First-principles data

LuVO<sub>3</sub> perovskite by HSE06 (remark: doubtful: it includes the strain energy of another functional's geometry) -> E<sub>f</sub> -3.25 eV atom⁻¹
Ge<sub>3</sub>O<sub>4</sub> [Pbam, No. 55] by MACE-MPA-0 (machine-learned potential) (remark: doubtful: it relaxed to a cell whose proportions differ from the given one's by over 8%) -> E<sub>f</sub> -1.46 eV atom⁻¹
Ti<sub>2</sub>MoNi [P4/mmm, No. 123] by PBEsol -> E<sub>f</sub> -0.29 eV atom⁻¹
MgCu<sub>2</sub>SiSSe<sub>3</sub> [Cm, No. 8] by PET-OMat-S+D3(BJ) (machine-learned potential) -> E<sub>f</sub> -0.56 eV atom⁻¹
ordered AlSi<sub>0.5</sub>Ge<sub>0.5</sub>O<sub>3</sub> [P31m, No. 157] by PBEsol -> E<sub>f</sub> -2.60 eV atom⁻¹
PtSn2Nb2S10 [Cm], sheet, 1 layer by rVV10 -> E<sub>f</sub> -0.63 eV atom⁻¹
ordered In<sub>0.25</sub>Ga<sub>0.75</sub>As<sub>0.5</sub>Sb<sub>0.5</sub> [Cm, No. 8] by PBEsol+D3(BJ) (remark: doubtful: it includes the strain energy of another functional's geometry) -> E<sub>f</sub> -0.13 eV atom⁻¹
Cd<sub>6</sub>SnO<sub>8</sub> [Fm-3m, No. 225] by AM05 -> E<sub>f</sub> -1.22 eV atom⁻¹
Ba<sub>2</sub>Au<sub>6</sub>Tl<sub>3</sub>In<sub>3</sub> [Pm, No. 6] by SevenNet-l3i5 (machine-learned potential) -> E<sub>f</sub> -0.41 eV atom⁻¹
Ba<sub>2</sub>PdS [Imma, No. 74] by r2SCAN -> E<sub>f</sub> -1.42 eV atom⁻¹
Y<sub>3</sub>Rh<sub>2</sub>ZnAu<sub>2</sub> [Ama2, No. 40] by PET-OMAD-S (machine-learned potential) -> E<sub>f</sub> -0.76 eV atom⁻¹
Fe<sub>2</sub>PtNi<sub>5</sub> [R3m, No. 160] by r2SCAN+rVV10 (remark: doubtful: it includes the strain energy of another functional's geometry) -> E<sub>f</sub> 0.01 eV atom⁻¹
CsVAsPS<sub>7</sub> [P1, No. 1] by PBEsol -> E<sub>f</sub> -0.54 eV atom⁻¹
ordered Ga<sub>2</sub>AlP<sub>0.5</sub>Sb<sub>1.5</sub>Bi [P1, No. 1] by PET-OMat-S (machine-learned potential) -> E<sub>f</sub> -0.08 eV atom⁻¹
CdSnBi<sub>2</sub> [I-42d, No. 122] by mBEEF (remark: doubtful: it includes the strain energy of another functional's geometry) -> E<sub>f</sub> 0.01 eV atom⁻¹
TaWO4 [Pmn21] by HSE06 (remark: doubtful: it includes the strain energy of another functional's geometry) -> E<sub>f</sub> -2.18 eV atom⁻¹
MnPdAl<sub>2</sub> [P4/mmm, No. 123] by PET-OMat-S (machine-learned potential) -> E<sub>f</sub> -0.57 eV atom⁻¹
MgMnSi [P4/nmm, No. 129] by LDA (remark: doubtful: it includes the strain energy of another functional's geometry) -> E<sub>f</sub> -0.24 eV atom⁻¹
CaZn<sub>2</sub>Al<sub>2</sub> [P4/nmm, No. 129] by PET-OMat-S (machine-learned potential) -> E<sub>f</sub> -0.26 eV atom⁻¹
Mg2Sc3Pd4 [P-3m1] by HSE06 (remark: doubtful: it includes the strain energy of another functional's geometry) -> E<sub>f</sub> -0.83 eV atom⁻¹
Hf<sub>2</sub>FeIr<sub>2</sub>CoGa<sub>2</sub> [P-4m2, No. 115] by OFR2 (remark: doubtful: it includes the strain energy of another functional's geometry) -> E<sub>f</sub> -0.65 eV atom⁻¹
Cs<sub>2</sub>Li<sub>2</sub>SiO<sub>4</sub> [P-1, No. 2] by PBEsol -> E<sub>f</sub> -2.27 eV atom⁻¹
Ba<sub>2</sub>Pt<sub>3</sub>Zn<sub>6</sub> [P-62m, No. 189] by PBEsol -> E<sub>f</sub> -0.42 eV atom⁻¹
Rh3In4 [R-3m] by HSE06 (remark: doubtful: it includes the strain energy of another functional's geometry) -> E<sub>f</sub> -0.60 eV atom⁻¹
Ga<sub>2</sub>S<sub>5</sub> [I4/m, No. 87] by HSE06 -> E<sub>f</sub> -0.35 eV atom⁻¹
MgSc3S [Pm-3m] by PBEsol -> E<sub>f</sub> -0.77 eV atom⁻¹
AgAu<sub>3</sub>Sn [C2/c, No. 15] by HSE06 (remark: doubtful: it includes the strain energy of another functional's geometry) -> E<sub>f</sub> -0.05 eV atom⁻¹
ordered Al<sub>0.75</sub>Ga<sub>0.25</sub>SF [P3m1, No. 156] by PET-MAD-S 1.6+D3(BJ) (machine-learned potential) -> E<sub>f</sub> -2.12 eV atom⁻¹
Fe<sub>2</sub>Co<sub>3</sub>Ga [P-3m1, No. 164] by PBEsol -> E<sub>f</sub> -0.17 eV atom⁻¹
Y<sub>2</sub>Cu<sub>2</sub>Ga [Cmmm, No. 65] by SG4 (remark: doubtful: it includes the strain energy of another functional's geometry) -> E<sub>f</sub> -0.40 eV atom⁻¹
Ga<sub>2</sub>Sn<sub>2</sub>Bi [I4/mmm, No. 139] by r2SCAN -> E<sub>f</sub> 0.19 eV atom⁻¹
VRuCoGa [F-43m, No. 216] by r2SCAN -> E<sub>f</sub> -0.38 eV atom⁻¹